formula & space group & system & functional & remark & incompressibility [GPa] \\
\hline
tetragonal TaMnAl$_{2}$ & P4/mmm & on the lattice of VMnAl2 & PBEsol & - & 198 \\
cubic Mn$_{2}$CoPb & F$\bar{4}$3m & - & r2SCAN & - & 120 \\
Ni4Sn3Sb & Cm & - & SevenNet-0 (machine-learned potential) & - & 113 \\
rhombohedral Sc$_{4}$Tl$_{4}$Te$_{7}$Se & R3m & - & PET-OMAD-S (machine-learned potential) & - & 37 \\
cubic TiFe$_{4}$Ir & F$\bar{4}$3m & - & rVV10 & - & 194 \\
trigonal RbNaRuF$_{6}$ & P312 & - & SevenNet-0 (machine-learned potential) & - & 22 \\
FeCo5Pd & R3m & - & PET-OMat-S (machine-learned potential) & - & 169 \\
triclinic PdCu$_{4}$Ni$_{2}$ & P$\bar{1}$ & - & PBEsol & - & 191 \\
LaPdGa & P-6m2 & - & PET-OMAD-S (machine-learned potential) & doubtful: it relaxed to a cell whose proportions differ from the given one's by over 8% & 74 \\
Ba2MgCd4Al3 & P-4m2 & - & PBEsol & - & 46 \\
monoclinic Cu$_{2}$CdPbS$_{3}$Te & Cm & - & PET-OMat-S (machine-learned potential) & - & 53 \\
monoclinic Ta$_{5}$Sb & P2/m & - & PBEsol & - & 199 \\
rhombohedral Sc$_{4}$Ni$_{3}$In & R$\bar{3}$m & on the lattice of Sc4Pd3In & r2SCAN & - & 66 \\
Cu5Ni3 & Cmmm & - & EAM (force field) & - & 129 \\
Ba2CoPtN & P4/mmm & - & r2SCAN & not the ground state; doubtful & 73 \\
hexagonal MgHf$_{2}$B$_{6}$ & P6/mmm & - & r2SCAN & - & 225 \\